Simulation summary

Formula, Space group, Method, Result
RhNi2Te3, P21/m, r2SCAN+rVV10, avg. Bader charge (Ni) 0.07 e; avg. Bader charge (Rh) -0.19 e; avg. Bader charge (Te) 0.02 e
Pd2AuAs, Cmcm, DFT-r2SCAN, avg. Bader charge (Pd) -0.02 e; avg. Bader charge (Au) -0.17 e; avg. Bader charge (As) 0.20 e